Ir<sub>5</sub>Nb<sub>4</sub>Ti in P4/mmm
functional: r2SCAN
small-sphere absorption in water over the 400–700 nm range: 7.8 μm²/μm³
small-sphere absorption in water over the 700–1350 nm range: 6.0 μm²/μm³

PtTbGe in Pnma
functional: r2SCAN
small-sphere absorption in water over the 400–700 nm range: 16 μm²/μm³
small-sphere absorption in water over the 700–1350 nm range: 7.7 μm²/μm³

MAB phase AlMo<sub>2</sub>B<sub>2</sub>
functional: r2SCAN
small-sphere absorption in water over the 400–700 nm range: 8.2 μm²/μm³
small-sphere absorption in water over the 700–1350 nm range: 5.9 μm²/μm³

Sr2Pt4GaSn3 in P-4m2
functional: r2SCAN
small-sphere absorption in water over the 400–700 nm range: 30 μm²/μm³
small-sphere absorption in water over the 700–1350 nm range: 5.5 μm²/μm³

GaVSc<sub>2</sub>C in P4/mmm
functional: r2SCAN
small-sphere absorption in water over the 400–700 nm range: 12 μm²/μm³
small-sphere absorption in water over the 700–1350 nm range: 3.8 μm²/μm³

Rh<sub>2</sub>LaGe<sub>2</sub> in I4/mmm
functional: r2SCAN
small-sphere absorption in water over the 400–700 nm range: 17 μm²/μm³
small-sphere absorption in water over the 700–1350 nm range: 6.9 μm²/μm³

CuPtPd<sub>6</sub> in P4/mmm
functional: r2SCAN
small-sphere absorption in water over the 400–700 nm range: 15 μm²/μm³
small-sphere absorption in water over the 700–1350 nm range: 2.8 μm²/μm³

Sr2Pd3Bi3 in Immm
functional: r2SCAN+rVV10
small-sphere absorption in water over the 400–700 nm range: 20 μm²/μm³
small-sphere absorption in water over the 700–1350 nm range: 7.8 μm²/μm³